DFT results

RPBE//rev-vdW-DF2 run on reaction Al(CH3CH(CH2)CH3)2(CH3)* → Al(CH3CH(CH2)CH3)(CH3)* + CH3CH(CH2)CH3* on Al-terminated Al3Ta(110) (remark: the saddle has no imaginary mode on a rigid slab; the path may not begin at the reactant's pose) finished: energy of the transition state relative to the gas-phase reactant = 0.26 eV
DD-r²SCAN run on diamond-cubic germanium (Fd-3m), substitutional Hg, M_tot = 1 μ_B at q = -1, M_tot = 0 μ_B at q = -2 finished: mass-weighted displacement ΔQ between the charge states (-1/-2) = 1.28 amu^½ Å, largest displacement of an atom between the charge states (-1/-2) = 0.04 Å
r²SCAN ΔSCF on r²SCAN+rVV10 geometries run on bare Mo(110) surface, C atom (bonded to H, O and C, and to 2 Mo of the surface) of intact adsorbed MeCHO, coverage = 0.89/nm2 finished: core-level C 1s binding energy (from the Fermi level, calibrated to one measured line) = 285.46 eV
B2GP-PLYP-D3(BJ)//ωB97X-D3(BJ) run on gas-phase dissociative ionization e⁻ + ScCl3(NHMe2) → ScCl2(NHMe2) + Cl⁺ + 2 e⁻ (remark: not checked against measurements) finished: thermochemical threshold energy at 0 K = 18.37 eV
r²SCAN+rVV10 run on tetragonal (P42/nmc) phase of Hf0.5Zr0.5O2 doped with Eu on 18.8% of cation sites, with 4.69% of the O sites vacant for charge compensation, fully relaxed, single Hf13Zr13Eu6O61 SQS (remark: not checked against measurements; the tetragonal cell is distorted, and is tetragonal only on average; nearer to cubic than to tetragonal; 4f levels left out) finished: calculated band gap (counting any defect levels) = 4.40 eV
transition-state theory on CCSD(T)//PBE0-D3(BJ) run on gas-phase reaction BiMe3 + HF → BiMe2F + CH4 (remark: not checked against measurements; the barrier from the reactants' complex may be much higher) finished: log10 of the rate per molecule in s⁻¹ under 100 Pa of the co-reactant (200 °C) = -9.3, log10 of the rate per molecule in s⁻¹ under 100 Pa of the co-reactant (300 °C) = -7.1, log10 of the rate per molecule in s⁻¹ under 100 Pa of the co-reactant (400 °C) = -5.5
r²SCAN + T-matrix and Boltzmann transport run on alpha-gallium nitride, Mo replacing Ga, q = +3, without phonon-carrier scattering, orientational average (remark: this method missed its lab check on dopants that give free carriers; the defect's scattering is probably a little low) finished: lattice thermal conductivity at 300 K (1e17 defects/cm³) = 240 W/(m K), lattice thermal conductivity at 300 K (1e18 defects/cm³) = 235 W/(m K), lattice thermal conductivity at 300 K (1e19 defects/cm³) = 203 W/(m K), lattice thermal conductivity at 300 K (1e20 defects/cm³) = 124 W/(m K), lattice thermal conductivity at 300 K (1e21 defects/cm³) = 52.5 W/(m K)
transition-state theory on HSE06-D3(BJ)//r²SCAN+rVV10 run on Si0.5Ge0.5(100)-(2×1), with one Cl on each dimer atom, reaction Ge2H6 → GeH2(GeH3)* + H*, 1.22 nm² cell, gas at 10 Pa (remark: r2SCAN+rVV10 missed its lab check on sticking probabilities; a lower, reacted state exists; one random arrangement of the alloy; with estimated vibrations) finished: log10 of the rate constant of the reaction from the adsorbed state in s⁻¹ (250 °C) = -4.0